First-principles data

## a regular Si-Si bond with added N near the interface of SiO2 on Si(001), 0.2 Å into the amorphous SiO2 from interface 2
r²SCAN results
remark: one site in one model; the defect moves or rebonds away from this site; not checked against measurements
energy gained on binding a free nitrogen atom when the Fermi level lies at the valence band maximum of silicon: 5.46 eV